Calculations on an O atom (neighbours Ga at 1.94 Å (which has 5 O), In at 2.16 Å (6 O), In at 2.20 Å (4 O), In at 2.21 Å (5 O); 3.19 Å from the defect) at an O vacancy holding one H (charge 0; as H on metal; the missing O was bonded to 1 In, 1 Ga and 1 Zn; nearest metals Ga at 1.9 Å, Zn at 2.3 Å, In at 2.3 Å, Zn at 2.7 Å and In at 3.2 Å) in low-density amorphous InGaZnO4 (5.24 g/cm³) with DFT-r2SCAN (remark: not checked against measurements; a learned potential made the glass; it may ionize in a larger cell; this form is never the stable one in HSE06) yield an isotropic ¹⁷O hyperfine coupling of -86.0 MHz, a principal ¹⁷O hyperfine value (smallest in size) of -77.0 MHz, a principal ¹⁷O hyperfine value (middle in size) of -77.0 MHz and a principal ¹⁷O hyperfine value (largest in size) of -104 MHz.